DFT results

At the HSE06 on r2SCAN geometries level, an O atom (neighbours Ga at 1.80 Å (which has 4 O), Zn at 1.98 Å (4 O), In at 2.09 Å (5 O); 2.94 Å from the defect) at interstitial H (charge -1; as H on metal; nearest metals In at 2.0 Å, In at 2.0 Å, Ga at 2.6 Å, Zn at 3.2 Å and In at 3.3 Å) in a-In–Ga–Zn–O with cation ratio In:Ga:Zn = 2:3:1 (remark: such values missed their lab check; a learned potential made the glass; usually not the lowest form at this charge) shows a NQCC C_Q for ¹⁷O of -5.36 MHz and an asymmetry parameter η of the electric field gradient tensor of 0.71. At the LAK on r2SCAN geometries level, an O atom (bonded to 3 In and 1 Zn; 2.65 Å from the defect) at interstitial H (charge -1; as a hydroxyl; nearest metals Zn at 2.5 Å, In at 2.6 Å, In at 2.9 Å, In at 2.9 Å and In at 3.0 Å) in non-crystalline In-Zn oxide of metal composition In:Zn = 5:1 (remark: such values missed their lab check; a learned potential made the glass; it may ionize in a larger cell; metals trap two of the electrons, and in HSE06 such forms are almost never as stable as charge +1) shows a NQCC C_Q for ¹⁷O of 2.68 MHz. At the r²SCAN level, an O atom (bonded to 3 In at 2.03 to 2.07 Å) in a-In–Ga–Zn–O with cation ratio In:Ga:Zn = 3:2:1 (pristine structure from quench run 4) (remark: such values missed their lab check; a learned potential made the glass) shows a NQCC C_Q for ¹⁷O of 5.51 MHz and an asymmetry parameter η of the electric field gradient tensor of 0.22. According to LAK on r2SCAN geometries, an O atom (bonded to 2 In, 1 Ga and 1 Zn; 3.73 Å from the defect) at interstitial H (charge -1; as a hydroxyl; nearest metals Ga at 2.3 Å, Ga at 2.3 Å, Zn at 2.8 Å, Zn at 3.0 Å and In at 3.0 Å) in a-In–Ga–Zn–O with cation ratio In:Ga:Zn = 1:2:1 (remark: such values missed their lab check; a learned potential made the glass; metals trap two of the electrons, and in HSE06 such forms are almost never as stable as charge +1; includes a lasting rearrangement of the glass) has a NQCC C_Q for ¹⁷O of -3.23 MHz. At the r²SCAN level, an O atom (neighbours Ga at 1.88 Å (which has 4 O), Ga at 1.90 Å (4 O), Ga at 1.95 Å (2 O); 3.16 Å from the defect) at an O vacancy holding one H (charge -1; as H on metal; the missing O was bonded to 3 Ga; nearest metals Ga at 1.5 Å, Ga at 2.1 Å, Ga at 2.4 Å, Ga at 3.7 Å and Ga at 3.8 Å) in a-In–Ga–Zn–O with cation ratio In:Ga:Zn = 1:4:1 (remark: such values missed their lab check; a learned potential made the glass; metals trap two of the electrons, and in HSE06 such forms are almost never as stable as charge +1) shows a NQCC C_Q for ¹⁷O of 5.93 MHz and an asymmetry parameter η of the electric field gradient tensor of 0.71. At the LAK on r2SCAN geometries level, an O atom (bonded to 4 In; 2.65 Å from the defect) at interstitial H (charge -1; as H on metal; nearest metals In at 1.8 Å, In at 2.2 Å, In at 2.8 Å, Ga at 3.6 Å and In at 3.6 Å) in a-In–Ga–Zn–O with cation ratio In:Ga:Zn = 3:1:1 (remark: such values missed their lab check; a learned potential made the glass; the structure isn't a minimum in HSE06; usually not the lowest form at this charge; includes a lasting rearrangement of the glass) shows a NQCC C_Q for ¹⁷O of -1.22 MHz. At the HSE06 on r2SCAN geometries level, an O atom (bonded to 1 Ga and 3 Zn; 2.87 Å from the defect) at an O vacancy (charge 0; the missing O was bonded to 1 Ga and 3 Zn; nearest metals Ga at 1.4 Å, Zn at 1.7 Å, Zn at 2.0 Å, Zn at 2.3 Å and Zn at 3.4 Å) in non-crystalline Ga-Zn oxide of metal composition Ga:Zn = 1:5 (remark: such values missed their lab check; a learned potential made the glass) shows a NQCC C_Q for ¹⁷O of -2.22 MHz. According to r²SCAN, an O atom (bonded to 2 In and 1 Ga at 1.89 to 2.13 Å) in amorphous In-Ga oxide (In:Ga = 1:1) (defect-free, quenched sample 8) (remark: such values missed their lab check; a learned potential made the glass) has a NQCC C_Q for ¹⁷O of 3.23 MHz and an asymmetry parameter η of the electric field gradient tensor of 0.56. At the r²SCAN level, an O atom (bonded to 3 Ga; 3.14 Å from the defect) at an O vacancy holding one H (charge -1; as H on metal; the missing O was bonded to 1 In and 2 Ga; nearest metals Ga at 1.7 Å, In at 1.9 Å, Ga at 2.1 Å, Ga at 3.1 Å and Ga at 3.6 Å) in non-crystalline In-Ga oxide of metal composition In:Ga = 1:5 (remark: such values missed their lab check; a learned potential made the glass; metals trap two of the electrons, and in HSE06 such forms are almost never as stable as charge +1) shows a NQCC C_Q for ¹⁷O of 5.43 MHz and an asymmetry parameter η of the electric field gradient tensor of 0.22. At the LAK on r2SCAN geometries level, an O atom (neighbours Zn at 2.03 Å (which has 4 O), In at 2.10 Å (5 O), Zn at 2.17 Å (5 O), In at 2.17 Å (6 O); 3.36 Å from the defect) at an O vacancy (charge 0; the missing O was bonded to 2 In and 2 Zn; nearest metals Zn at 1.4 Å, In at 1.8 Å, Zn at 1.9 Å, In at 2.5 Å and In at 3.5 Å) in amorphous In-Ga-Zn oxide (In:Ga:Zn = 2:1:3) (remark: such values missed their lab check; a learned potential made the glass) shows a NQCC C_Q for ¹⁷O of 1.79 MHz and an asymmetry parameter η of the electric field gradient tensor of 0.54. According to r²SCAN, an O atom (bonded to 1 In and 2 Zn; to 2 In and 2 Zn without the defect; 2.67 Å from the defect) at an O vacancy holding two H (charge 0; as two H on metals; the missing O was bonded to 3 In and 1 Zn; nearest metals Zn at 1.9 Å, In at 2.1 Å, In at 2.2 Å, In at 2.8 Å and In at 3.0 Å) in non-crystalline In-Zn oxide of metal composition In:Zn = 1:1 (remark: such values missed their lab check; a learned potential made the glass) has a NQCC C_Q for ¹⁷O of 5.17 MHz and an asymmetry parameter η of the electric field gradient tensor of 0.31. At the HSE06 on r2SCAN geometries level, an O atom (bonded to 4 In at 2.11 to 2.44 Å) in amorphous In₂O₃ (pristine structure from quench run 5) (remark: such values missed their lab check; a learned potential made the glass) shows a NQCC C_Q for ¹⁷O of -3.17 MHz. At the LAK on r2SCAN geometries level, an O atom (bonded to 3 In; 3.89 Å from the defect) at an O vacancy (charge 0; the missing O was bonded to 3 In and 1 Ga; nearest metals In at 1.8 Å, In at 2.0 Å, Ga at 2.1 Å, In at 2.7 Å and Ga at 3.7 Å) in non-crystalline In-Ga oxide of metal composition In:Ga = 3:1 (remark: such values missed their lab check; a learned potential made the glass; it may ionize in a larger cell) shows a NQCC C_Q for ¹⁷O of 4.42 MHz. According to HSE06 on r2SCAN geometries, an O atom (bonded to 1 In and 2 Ga at 1.88 to 2.11 Å) in non-crystalline In-Ga oxide of metal composition In:Ga = 2:1 (pristine structure from quench run 6) (remark: such values missed their lab check; a learned potential made the glass) has a NQCC C_Q for ¹⁷O of 5.53 MHz. According to HSE06 on r2SCAN geometries, an O atom (bonded to 3 Ga; 3.50 Å from the defect) at interstitial H (charge -1; as a hydroxyl; nearest metals Ga at 2.4 Å, Ga at 2.5 Å, Ga at 2.9 Å, Ga at 3.0 Å and Ga at 3.2 Å) in non-crystalline Ga-Zn oxide of metal composition Ga:Zn = 5:1 (remark: such values missed their lab check; a learned potential made the glass; metals trap two of the electrons; includes a lasting rearrangement of the glass) has a NQCC C_Q for ¹⁷O of 6.53 MHz. According to HSE06 on r2SCAN geometries, an O atom (bonded to 2 Ga and 1 Zn; 3.78 Å from the defect) at an O vacancy holding one H (charge +1; as H on metal; the missing O was bonded to 1 In, 1 Ga and 2 Zn; nearest metals Zn at 1.9 Å, Zn at 2.0 Å, Ga at 2.4 Å, In at 2.4 Å and Zn at 2.9 Å) in a-In–Ga–Zn–O with cation ratio In:Ga:Zn = 1:3:6 (remark: such values missed their lab check; a learned potential made the glass) has a NQCC C_Q for ¹⁷O of 5.88 MHz. According to LAK on r2SCAN geometries, an O atom (bonded to 2 Ga and 1 Zn; 2.73 Å from the defect) at interstitial H (charge -1; as H on metal; nearest metals Ga at 1.6 Å, Ga at 2.7 Å, Zn at 2.8 Å, Zn at 3.0 Å and Ga at 3.0 Å) in non-crystalline Ga-Zn oxide of metal composition Ga:Zn = 2:1 (remark: such values missed their lab check; a learned potential made the glass; usually not the lowest form at this charge; includes a lasting rearrangement of the glass) has a NQCC C_Q for ¹⁷O of 4.55 MHz. According to HSE06 on r2SCAN geometries, an O atom (bonded to 1 In and 2 Ga; to 1 In and 3 Ga without the defect; 1.79 Å from the defect) at an O vacancy (charge +2; the missing O was bonded to 3 Ga; nearest metals Ga at 1.8 Å, Ga at 2.1 Å, Ga at 2.8 Å, In at 3.1 Å and Ga at 3.5 Å) in amorphous In-Ga oxide (In:Ga = 1:2) (remark: such values missed their lab check; a learned potential made the glass) has a NQCC C_Q for ¹⁷O of 4.61 MHz. According to LAK on r2SCAN geometries, an O atom (bonded to 2 In and 2 Zn; 3.66 Å from the defect) at interstitial H (charge -1; as a hydroxyl; nearest metals Zn at 2.4 Å, Zn at 2.5 Å, In at 2.7 Å, In at 2.9 Å and In at 3.0 Å) in a-In–Ga–Zn–O with cation ratio In:Ga:Zn = 2:1:2 (remark: such values missed their lab check; a learned potential made the glass; it may ionize in a larger cell; metals trap two of the electrons, and in HSE06 such forms are almost never as stable as charge +1; includes a lasting rearrangement of the glass) has a NQCC C_Q for ¹⁷O of 2.56 MHz. According to LAK on r2SCAN geometries, an O atom (bonded to 2 In and 1 Zn; 2.72 Å from the defect) at interstitial H (charge -1; as H on metal; nearest metals In at 1.8 Å, In at 2.0 Å, Zn at 2.9 Å, Zn at 3.1 Å and In at 3.4 Å) in non-crystalline In-Zn oxide of metal composition In:Zn = 2:1 (remark: such values missed their lab check; a learned potential made the glass; usually not the lowest form at this charge) has a NQCC C_Q for ¹⁷O of 5.81 MHz. According to HSE06 on r2SCAN geometries, an O atom (bonded to 2 Ga and 1 Zn; 3.61 Å from the defect) at interstitial H (charge -1; as H on metal; nearest metals Zn at 1.6 Å, Zn at 1.8 Å, Ga at 2.8 Å, Zn at 2.9 Å and Zn at 2.9 Å) in amorphous Ga-Zn oxide (Ga:Zn = 1:1) (remark: such values missed their lab check; a learned potential made the glass; usually not the lowest form at this charge) has a NQCC C_Q for ¹⁷O of 4.19 MHz. At the r²SCAN level, an O atom (bonded to 3 Ga; 3.75 Å from the defect) at an O vacancy with one H 3.0 Å away (charge -1; as H on metal; the missing O was bonded to 3 Ga; the metals nearest to the vacant site are Ga at 1.5 Å, Ga at 1.8 Å, Ga at 2.3 Å, Ga at 3.2 Å and Ga at 3.5 Å) in amorphous Ga₂O₃ (remark: such values missed their lab check; a learned potential made the glass; metals trap two of the electrons) shows a NQCC C_Q for ¹⁷O of 5.22 MHz and an asymmetry parameter η of the electric field gradient tensor of 0.52. According to HSE06 on r2SCAN geometries, an O atom (bonded to 1 In, 1 Ga and 1 Zn at 1.82 to 2.10 Å) in amorphous In-Ga-Zn oxide (In:Ga:Zn = 4:1:1) (defect-free, quenched sample 7) (remark: such values missed their lab check; a learned potential made the glass) has a NQCC C_Q for ¹⁷O of 5.82 MHz. At the LAK on r2SCAN geometries level, an O atom (bonded to 3 In and 1 Zn; 2.90 Å from the defect) at interstitial H (charge -1; as a hydroxyl; nearest metals Zn at 2.3 Å, Zn at 2.6 Å, In at 2.7 Å, In at 2.9 Å and In at 2.9 Å) in a-In–Ga–Zn–O with cation ratio In:Ga:Zn = 5:1:6 (remark: such values missed their lab check; a learned potential made the glass; it may ionize in a larger cell; metals trap two of the electrons, and in HSE06 such forms are almost never as stable as charge +1; includes a lasting rearrangement of the glass) shows a NQCC C_Q for ¹⁷O of 3.18 MHz.